CdAu2Al [Cm, monoclinic]; PBEsol; lowest q = 0 optical phonon frequency ν_opt (minus sign if imaginary) 60.43 1/cm
AlVO4 [P2/c, monoclinic]; r²SCAN; lowest q = 0 optical phonon frequency ν_opt (minus sign if imaginary) 127.4 1/cm; ⟨ε∞⟩ 6.267; long-wavelength index of refraction (isotropic average) 2.503
Ti2Co3NiAl6 [I4mm, tetragonal]; r²SCAN; lowest q = 0 optical phonon frequency ν_opt (minus sign if imaginary) 156.2 1/cm
CsKZrF6 [P312]; PET-MAD-S 1.6 (machine-learned potential); lowest q = 0 optical phonon frequency ν_opt (minus sign if imaginary) 26.24 1/cm
Ti6O [P-31m], +2% biaxial strain in the (11-20) plane, other dimensions held; PBEsol; lowest q = 0 optical phonon frequency ν_opt (minus sign if imaginary) 138.6 1/cm
Ni2B [I4/mcm, tetragonal], +1.2% [001] uniaxial strain; PET-OMAD-S (machine-learned potential); lowest q = 0 optical phonon frequency ν_opt (minus sign if imaginary) 141.7 1/cm
ZnTe [R3m]; r²SCAN; lowest q = 0 optical phonon frequency ν_opt (minus sign if imaginary) 27.05 1/cm
ZnCd5S4Se2 [Cm, monoclinic]; PET-OMat-S (machine-learned potential); lowest q = 0 optical phonon frequency ν_opt (minus sign if imaginary) 39.33 1/cm
MgY2ScN [P4/mmm, tetragonal]; LDA; lowest q = 0 optical phonon frequency ν_opt (minus sign if imaginary) 115.2 1/cm
Mg2CdZn3Se6 [P3m1, trigonal]; PBEsol; lowest q = 0 optical phonon frequency ν_opt (minus sign if imaginary) 23.03 1/cm
Au3In [Pmmn], at 3 GPa; PBEsol; lowest q = 0 optical phonon frequency ν_opt (minus sign if imaginary) 48.13 1/cm
MgZn3S3Te [P3m1, trigonal]; PBEsol; lowest q = 0 optical phonon frequency ν_opt (minus sign if imaginary) 37.32 1/cm
CoAuIn3 [P3m1, trigonal]; PBEsol; lowest q = 0 optical phonon frequency ν_opt (minus sign if imaginary) 70.80 1/cm; basal-plane ρe-ph at 300 K 9.649 uOhm cm; phonon-limited resistivity along the c axis at 300 K 19.91 uOhm cm; electron-phonon interaction constant lambda 0.158; 300 K electron mean free path 17.06 nm
GeBiTe3 [R-3, rhombohedral], +1.5% [1-100] uniaxial strain; rVV10; lowest q = 0 optical phonon frequency ν_opt (minus sign if imaginary) 27.82 1/cm
Mg3AlGaSe6 [R3m, rhombohedral]; rVV10; lowest q = 0 optical phonon frequency ν_opt (minus sign if imaginary) 22.19 1/cm
CaAlF6 [Fm-3m]; PBEsol; lowest q = 0 optical phonon frequency ν_opt (minus sign if imaginary) 47.11 1/cm